When ordered Ga0.5Al0.5Se0.5S0.5 [P3m1] is calculated with DFT (LDA), the cell volume per atom is 22.3 Å³/atom. When the V_{Sn}^{0} defect (5-fold site) in Sn3ZnPt4Ca2 [P-4m2] (cell size N_atoms = 30) is calculated with DFT-HSE06, the mean density of states in a window of roughly ±0.4 eV centred on EF is 0.395 states/eV per atom. We ran BEEF-vdW on the V_{Pd}^{0} defect in Ag2PdSc3 [P4/mmm] (24-atom supercell, referenced to the pure elements) (remark: doubtful: it includes the strain energy of another functional's geometry) and found that its E_form is 2.44 eV. When the (100) surface of RbHS [Cmcm] (7.3 Å thick) is calculated with MS1, the IP is 4.36 eV. When AgAuMgSr [R3m] is calculated with DFT-PBEsol, the stiffness matrix element C13 is 23.96 GPa, the stiffness matrix element C33 is 51.89 GPa, the stiffness matrix element C44 is 18.38 GPa, the Poisson's ratio (Voigt–Reuss–Hill average) is 0.285, the vL (polycrystal) is 3.218 km s⁻¹ and the vt (polycrystal) is 1.764 km s⁻¹. We ran HSE03 on the (100) surface of GaNiO3 [R-3] (8.2 Å thick) and found that its IP is 8.45 eV. We ran DFT-PBEsol on ordered In0.25Al0.75P0.5Sb0.5 [R3m] and found that its calculated minimum direct band gap is 0.444 eV. When the V_{Ba}^{0} defect (3-fold site) in Bi4Sc2Ba3 [C2/m] (27-atom supercell, referenced to the pure elements) is calculated with SevenNet-0 (machine-learned potential), the E_form is 2.89 eV. When Sc4Pt2Zn [R-3m] is calculated with DFT-r2SCAN, the lattice constant a is 4.618 Å and the lattice constant c is 22.36 Å. We ran DFT-r2SCAN on the Mg_{Ag} defect in stannite CdAg2GeSe4 (1 out of 8) and found that its lattice constant a is 5.939 Å, its lattice constant c is 12.10 Å, its average distance from the dopant site to its 4 nearest neighbors is 2.592 Å and its ΔV/V (per-atom volumes) is 0.799 %. When the Ru_{Ti}^{0} defect (site 1 of 4) in Ni3RuTi4Si4 [Pm] (24-atom supercell, referenced to the pure elements) is calculated with DFT-HSE06 (remark: doubtful: it includes the strain energy of another functional's geometry), the E_form is 0.69 eV. When PdRu3Ti8 [P4/mmm] is calculated with DFT-r2SCAN, the lattice constant a is 3.077 Å and the lattice constant c is 19.44 Å. When the S_{O} defect (site 2 of 2) in Ta2BaNaO6 [C2/m] (1 out of 18) is calculated with DFT-PBEsol, the mean density of states in a window of roughly ±0.4 eV centred on EF is 0.174 states/eV per atom. When the (11-20) surface of Ga2IrBa [R-3m] (6.4 Å thick) is calculated with DFT-PBEsol, the workfunction is 3.30 eV. We ran DFT (LDA) on the Sn_{Al} defect in ordered Hf1.5Ti1.5Al [Pmmm] (1 out of 8) and found that its mean density of states in a window of roughly ±0.4 eV centred on EF is 1.064 states/eV per atom. When the (110) surface of Mn2CrSi [P4/mmm] (3.9 Å thick) is calculated with WC (remark: doubtful), the workfunction is 4.73 eV. We ran MGGAC on the P_{O} defect (4-fold site) in Sc2Sr3O5Te [P4/mmm] (x_P = 10%) and found that its calculated largest energy gap near the Fermi level is 1.583 eV and its calculated HOMO-LUMO gap is 0.196 eV. When Fe2O3 [R-3c] is calculated with DFT-PBEsol, the mean density of states in a window of roughly ±0.2 eV centred on EF is 0.791 states/eV per atom, the spin polarization near EF is -98.54 % and the maximum atom-resolved spin moment is 0.939 μB. Measurements on Fe2O3 (α, R-3c) find an ordered moment of 4.9 μB (for Fe). We ran HSEsol+SOC on Sc2AsSb [C2/m] and found that its calculated band gap is 0.00 eV. We ran AM05 on the (100) surface of ordered In0.2Al0.8P [I-4] (17.5 Å thick) and found that its CBM depth below vacuum is 4.16 eV. When a two-dimensional crystal of MoZnO4 [C2/c] (1-layer slab) is calculated with r²SCAN+rVV10, the nearest-neighbor distance averaged over all atoms is 1.829 Å, the thickness t measured between outermost atomic centres is 4.437 Å, the lattice constant a is 4.740 Å and the length of lattice vector b is 4.804 Å. We ran PET-OMat-S (machine-learned potential) on Ga6PdRu5 [Immm] and found that its enthalpy of formation is -0.34 eV per atom. We ran DFT-HSE06 on a (100)-oriented film of Cu3TlSe2 (t ≈ 14 Å, outermost Se atoms replaced with Te) and found that its calculated band gap is 0.00 eV. When the (11-20) surface of SrIrCuZn [R3m] (10.7 Å film) is calculated with DFT-r2SCAN, the γ_surf is 1.14 J/m². When the (001) surface of GaBa2Se [Cmcm] (4.5 Å thick) is calculated with DFT-HSE06, the calculated minimum direct band gap is 0.551 eV. We ran DFT-r2SCAN on Ta substituting for Ir in fcc Ir [Fm-3m] (1 in 27) and found that its lattice constant a is 3.853 Å, its average distance from the dopant site to its 12 nearest neighbors is 2.703 Å and its ΔV/V (per-atom volumes) is 0.723 %. We ran HISS+SOC on PtSnO4 [Cmmm] and found that its calculated band gap is 2.72 eV. When the (110) surface of CuAu2Pd2 [C2/m] (10.6 Å thick) is calculated with DFT-PBEsol, the γ_surf is 1.71 J/m². When the Mn_{Co} defect (next to 4 Co and 8 Pt) in Pt4Co3Fe [I4/mmm] (1 out of 12) is calculated with DFT-PBEsol, the mean density of states in a window of roughly ±0.4 eV centred on EF is 1.042 states/eV per atom, the spin polarization near EF is -43.62 %, the total magnetic moment per cell is 41.53 μB and the maximum atom-resolved spin moment is 3.409 μB. We ran GAM on the (110) surface of Pt2Co [I4/mmm] (5.7 Å thick) and found that its total magnetic moment per atom is 1.00 μ_B/atom. We ran DFT-HSE06 on the (010) surface of ordered CdS0.4Se0.2Te0.4 [Cm] (4.3 Å thick) and found that its γ_surf is 0.22 J/m². We ran DFT-HSE06 on PdPt9Ti2 [P4/mmm] and found that its mean density of states in a window of roughly ±0.4 eV centred on EF is 0.574 states/eV per atom.